{"formula": "Zr5Sb4", "sg": "P63/mcm", "xc": "GGA-PBEsol", "theoretical density [g/cm3]": 8.09, "signed distance to the hull of all other phases (positive above) [meV atom⁻¹]": 40, "DOS at E_F [per eV per atom]": 0.69}
{"formula": "Li2CdSnSe4", "sg": "I-42m", "xc": "r²SCAN+rVV10", "theoretical density [g/cm3]": 4.53, "signed distance to the hull of all other phases (positive above) [meV atom⁻¹]": -18, "cohesive energy [eV/atom]": 3.26, "expt.": "Li2CdSnSe4 (orthorhombic): density 4.511 g/cm³ (calculated from X-ray cell)"}
{"formula": "Zr4ZnO2", "sg": "Cmcm", "xc": "r²SCAN", "theoretical density [g/cm3]": 7.09, "signed distance to the hull of all other phases (positive above) [meV atom⁻¹]": 82, "cohesive energy [eV/atom]": 5.96, "DOS at E_F [per eV per atom]": 0.40}
{"formula": "CdZn3Se4", "sg": "I-42m", "xc": "r²SCAN+rVV10", "theoretical density [g/cm3]": 5.45, "signed distance to the hull of all other phases (positive above) [meV atom⁻¹]": 7, "cohesive energy [eV/atom]": 2.94}
{"formula": "Cd2Zn2TeSe3", "sg": "C2", "xc": "r²SCAN", "theoretical density [g/cm3]": 5.53, "signed distance to the hull of all other phases (positive above) [meV atom⁻¹]": 27, "cohesive energy [eV/atom]": 2.60}
{"formula": "alpha-TeO2", "sg": "P41212", "xc": "r²SCAN", "theoretical density [g/cm3]": 5.87, "signed distance to the hull of all other phases (positive above) [meV atom⁻¹]": -61, "cohesive energy [eV/atom]": 3.71, "expt.": "density 6 g/cm³ (α (paratellurite), single crystal), cohesive energy 3.57 eV per atom (heats of formation)"}
{"formula": "Mg3CdTe4", "sg": "P-43m", "case": "spin-paired calculation", "xc": "r²SCAN+rVV10", "theoretical density [g/cm3]": 4.29, "cohesive energy [eV/atom]": 3.00}
{"formula": "Ba2TbNbO6", "sg": "I4/m", "xc": "r²SCAN", "theoretical density [g/cm3]": 6.80}
{"formula": "rock-salt MgS", "xc": "r²SCAN+rVV10", "theoretical density [g/cm3]": 2.69, "signed distance to the hull of all other phases (positive above) [meV atom⁻¹]": -847, "cohesive energy [eV/atom]": 4.14, "expt.": "density 2.68 g/cm³ (pycnometry), cohesive energy 739 kJ/mol (heats of formation)"}
{"formula": "PuRuB2", "sg": "Pnma", "xc": "r²SCAN", "theoretical density [g/cm3]": 12.19, "signed distance to the hull of all other phases (positive above) [meV atom⁻¹]": -25, "cohesive energy [eV/atom]": 6.03, "DOS at E_F [per eV per atom]": 0.52}
{"formula": "YBi2Cu2O4Se2", "sg": "I4/mmm", "xc": "r²SCAN+rVV10", "theoretical density [g/cm3]": 7.78, "signed distance to the hull of all other phases (positive above) [meV atom⁻¹]": -61, "cohesive energy [eV/atom]": 4.69, "DOS at E_F [per eV per atom]": 0.20}
{"formula": "pyrite-type MgO2", "xc": "r²SCAN", "theoretical density [g/cm3]": 3.33, "signed distance to the hull of all other phases (positive above) [meV atom⁻¹]": 120, "cohesive energy [eV/atom]": 4.33, "expt.": "density 3.3 g/cm³, cohesive energy 303.6 kcal/mol (single crystal, atomization enthalpy at 298.15 K)"}
{"formula": "Mg2CdS3", "sg": "Cc", "xc": "r²SCAN+rVV10", "theoretical density [g/cm3]": 3.06, "signed distance to the hull of all other phases (positive above) [meV atom⁻¹]": 39, "cohesive energy [eV/atom]": 3.72}
{"formula": "Ag2CdSnTe4", "sg": "I-4", "xc": "r²SCAN+rVV10", "theoretical density [g/cm3]": 5.96, "signed distance to the hull of all other phases (positive above) [meV atom⁻¹]": 21, "cohesive energy [eV/atom]": 2.87}
{"formula": "ZnHfN2", "sg": "P3m1", "xc": "r²SCAN+rVV10", "theoretical density [g/cm3]": 9.43, "signed distance to the hull of all other phases (positive above) [meV atom⁻¹]": -67, "cohesive energy [eV/atom]": 5.74}
{"formula": "LiBaCa2", "sg": "P4mm", "xc": "r²SCAN", "theoretical density [g/cm3]": 2.17, "signed distance to the hull of all other phases (positive above) [meV atom⁻¹]": 27, "cohesive energy [eV/atom]": 1.93, "DOS at E_F [per eV per atom]": 0.77}
{"formula": "Cu5Si2", "sg": "C2/m", "xc": "r²SCAN", "theoretical density [g/cm3]": 7.57, "signed distance to the hull of all other phases (positive above) [meV atom⁻¹]": 68, "cohesive energy [eV/atom]": 4.12, "DOS at E_F [per eV per atom]": 0.31}
{"formula": "Ga4Bi3As", "sg": "P-43m", "xc": "r²SCAN+rVV10", "theoretical density [g/cm3]": 7.00, "signed distance to the hull of all other phases (positive above) [meV atom⁻¹]": 47, "cohesive energy [eV/atom]": 2.92, "DOS at E_F [per eV per atom]": 0.03}
{"formula": "Na3Sr9Ag2", "sg": "P-3m1", "xc": "r²SCAN", "theoretical density [g/cm3]": 2.56, "signed distance to the hull of all other phases (positive above) [meV atom⁻¹]": 58, "cohesive energy [eV/atom]": 1.82, "DOS at E_F [per eV per atom]": 0.74}
{"formula": "gamma-brass (Cu5Zn8)", "xc": "r²SCAN+rVV10", "theoretical density [g/cm3]": 8.49, "signed distance to the hull of all other phases (positive above) [meV atom⁻¹]": -13, "cohesive energy [eV/atom]": 2.75, "DOS at E_F [per eV per atom]": 0.15}
{"formula": "Sc3GeC", "sg": "Pm-3m", "xc": "r²SCAN", "theoretical density [g/cm3]": 4.18, "signed distance to the hull of all other phases (positive above) [meV atom⁻¹]": -53, "cohesive energy [eV/atom]": 5.57, "DOS at E_F [per eV per atom]": 0.47}
{"formula": "Lu2UO6", "sg": "Immm", "xc": "r²SCAN", "theoretical density [g/cm3]": 10.49, "signed distance to the hull of all other phases (positive above) [meV atom⁻¹]": -51, "cohesive energy [eV/atom]": 7.16}
{"formula": "PbGaO(BO3)", "sg": "Pnma", "xc": "r²SCAN", "theoretical density [g/cm3]": 6.79, "signed distance to the hull of all other phases (positive above) [meV atom⁻¹]": -26, "cohesive energy [eV/atom]": 5.41}
{"formula": "Pt2NiGe", "sg": "Fmmm", "xc": "r²SCAN", "theoretical density [g/cm3]": 15.61, "signed distance to the hull of all other phases (positive above) [meV atom⁻¹]": 16, "cohesive energy [eV/atom]": 5.29, "DOS at E_F [per eV per atom]": 0.25}
{"formula": "NaGdCu2P2", "sg": "P-3m1", "xc": "r²SCAN", "theoretical density [g/cm3]": 5.66, "signed distance to the hull of all other phases (positive above) [meV atom⁻¹]": -23, "cohesive energy [eV/atom]": 4.12, "DOS at E_F [per eV per atom]": 0.10}
{"formula": "PrCrF6", "sg": "Fm-3m", "xc": "r²SCAN+U", "theoretical density [g/cm3]": 3.40, "signed distance to the hull of all other phases (positive above) [meV atom⁻¹]": 97}
{"formula": "Hf3C2", "sg": "C2/m", "xc": "r²SCAN", "theoretical density [g/cm3]": 12.46, "signed distance to the hull of all other phases (positive above) [meV atom⁻¹]": -14, "cohesive energy [eV/atom]": 7.85, "DOS at E_F [per eV per atom]": 0.33}
{"formula": "Ti3Cu4Ga4", "sg": "Immm", "xc": "r²SCAN", "theoretical density [g/cm3]": 7.21, "signed distance to the hull of all other phases (positive above) [meV atom⁻¹]": 23, "cohesive energy [eV/atom]": 4.06, "DOS at E_F [per eV per atom]": 0.45}
{"formula": "V8Co", "sg": "C2/m", "xc": "r²SCAN", "theoretical density [g/cm3]": 6.72, "signed distance to the hull of all other phases (positive above) [meV atom⁻¹]": 14, "cohesive energy [eV/atom]": 4.73, "DOS at E_F [per eV per atom]": 1.05}
{"formula": "YAl", "sg": "Cmcm", "xc": "r²SCAN", "theoretical density [g/cm3]": 3.76, "signed distance to the hull of all other phases (positive above) [meV atom⁻¹]": 9, "cohesive energy [eV/atom]": 4.33, "DOS at E_F [per eV per atom]": 0.64, "expt.": "density 3.921 g/cm³ (X-ray density)"}
{"formula": "K3NbSe4", "sg": "Pnma", "xc": "r²SCAN+rVV10", "theoretical density [g/cm3]": 3.43, "signed distance to the hull of all other phases (positive above) [meV atom⁻¹]": -99, "cohesive energy [eV/atom]": 3.86}
{"formula": "WO3", "sg": "P21/c", "xc": "r²SCAN+U", "theoretical density [g/cm3]": 7.27, "signed distance to the hull of all other phases (positive above) [meV atom⁻¹]": -57, "expt.": "WO3 (triclinic, P-1): density 7.16 g/cm³"}